First-principles data

With DFT (r2SCAN), we obtain for 51R-SiC a longitudinal e$_{max}$ of 0.05 C/m2, a longitudinal piezoelectric d constant maximised over direction of 0.1 pC/N, a max. shear d coefficient of 0.1 pC/N, a magnitude of the hydrostatic piezoelectric coefficient d$_h$ of 0.0 pC/N, a maximum g$_{33}$ over all directions of 1.0 mV m/N and a maximum thickness-mode electromechanical coupling coefficient k_t² of 0.0 %.
Calculations on CrLiRbO$_4$ (#173) with DFT (r2SCAN) yield a longitudinal e$_{max}$ of 0.23 C/m2, a longitudinal piezoelectric d constant maximised over direction of 6.3 pC/N, a max. shear d coefficient of 9.2 pC/N, a magnitude of the hydrostatic piezoelectric coefficient d$_h$ of 2.6 pC/N, a maximum g$_{33}$ over all directions of 117 mV m/N and a maximum thickness-mode electromechanical coupling coefficient k_t² of 1.5 %.
Calculations on As$_2$P (#8) with r²SCAN+rVV10 and r²SCAN yield a longitudinal e$_{max}$ of 0.12 C/m2, a longitudinal piezoelectric d constant maximised over direction of 5.1 pC/N, a max. shear d coefficient of 5.5 pC/N, a magnitude of the hydrostatic piezoelectric coefficient d$_h$ of 3.6 pC/N, a maximum g$_{33}$ over all directions of 54.0 mV m/N and a maximum thickness-mode electromechanical coupling coefficient k_t² of 0.6 %.
Calculations on Zn$_2$Sr$_2$O$_2$TeS (#156) with DFT (r2SCAN) yield a longitudinal e$_{max}$ of 0.51 C/m2, a longitudinal piezoelectric d constant maximised over direction of 6.9 pC/N, a max. shear d coefficient of 13.7 pC/N, a magnitude of the hydrostatic piezoelectric coefficient d$_h$ of 1.6 pC/N, a maximum g$_{33}$ over all directions of 65.7 mV m/N and a maximum thickness-mode electromechanical coupling coefficient k_t² of 2.4 %.
Calculations on W$_2$Mn$_2$LaSr$_3$O$_{12}$ (#1) with r²SCAN+U and HSE06 yield a longitudinal e$_{max}$ of 0.43 C/m2, a longitudinal piezoelectric d constant maximised over direction of 2.8 pC/N, a max. shear d coefficient of 5.1 pC/N, a magnitude of the hydrostatic piezoelectric coefficient d$_h$ of 1.4 pC/N, a maximum g$_{33}$ over all directions of 12.4 mV m/N and a maximum thickness-mode electromechanical coupling coefficient k_t² of 0.4 %.
With DFT (r2SCAN), we obtain for GaSrGeH (#156) a longitudinal e$_{max}$ of 0.20 C/m2, a longitudinal piezoelectric d constant maximised over direction of 1.8 pC/N, a max. shear d coefficient of 4.7 pC/N, a magnitude of the hydrostatic piezoelectric coefficient d$_h$ of 2.3 pC/N, a maximum g$_{33}$ over all directions of 10.2 mV m/N and a maximum thickness-mode electromechanical coupling coefficient k_t² of 0.2 %.
With r²SCAN+rVV10 and r²SCAN, we obtain for Ga$_2$Na$_2$GeSe$_6$ (#43) a longitudinal e$_{max}$ of 0.45 C/m2 and a magnitude of the hydrostatic piezoelectric coefficient d$_h$ of 1.5 pC/N.
With DFT (r2SCAN), we obtain for SnBeCu$_2$S$_4$ (#121) a longitudinal e$_{max}$ of 0.12 C/m2, a longitudinal piezoelectric d constant maximised over direction of 1.2 pC/N, a max. shear d coefficient of 2.8 pC/N, a magnitude of the hydrostatic piezoelectric coefficient d$_h$ of 0.0 pC/N, a maximum g$_{33}$ over all directions of 11.6 mV m/N and a maximum thickness-mode electromechanical coupling coefficient k_t² of 0.1 %.
Calculations on ZnSiAsP (#9) with DFT (r2SCAN) yield a longitudinal e$_{max}$ of 0.14 C/m2, a longitudinal piezoelectric d constant maximised over direction of 0.9 pC/N, a max. shear d coefficient of 1.9 pC/N, a magnitude of the hydrostatic piezoelectric coefficient d$_h$ of 0.4 pC/N, a maximum g$_{33}$ over all directions of 8.9 mV m/N and a maximum thickness-mode electromechanical coupling coefficient k_t² of 0.1 %.
With DFT (r2SCAN), we obtain for ordered MgSn$_{0.5}$Si$_{0.5}$N$_2$ (#121) a longitudinal e$_{max}$ of 0.75 C/m2, a longitudinal piezoelectric d constant maximised over direction of 3.0 pC/N, a max. shear d coefficient of 6.0 pC/N, a magnitude of the hydrostatic piezoelectric coefficient d$_h$ of 0.0 pC/N, a maximum g$_{33}$ over all directions of 36.5 mV m/N and a maximum thickness-mode electromechanical coupling coefficient k_t² of 2.1 %.
Calculations on sinoite (Si$_2$ON$_2$) with DFT (r2SCAN) yield a longitudinal e$_{max}$ of 0.33 C/m2, a longitudinal piezoelectric d constant maximised over direction of 1.1 pC/N, a max. shear d coefficient of 2.6 pC/N, a magnitude of the hydrostatic piezoelectric coefficient d$_h$ of 0.1 pC/N, a maximum g$_{33}$ over all directions of 22.9 mV m/N and a maximum thickness-mode electromechanical coupling coefficient k_t² of 0.6 %.
Calculations on MgBaF$_4$ (#36) with DFT (r2SCAN) yield a longitudinal e$_{max}$ of 0.66 C/m2, a longitudinal piezoelectric d constant maximised over direction of 9.0 pC/N, a max. shear d coefficient of 21.9 pC/N, a magnitude of the hydrostatic piezoelectric coefficient d$_h$ of 6.5 pC/N, a maximum g$_{33}$ over all directions of 113 mV m/N and a maximum thickness-mode electromechanical coupling coefficient k_t² of 5.5 %.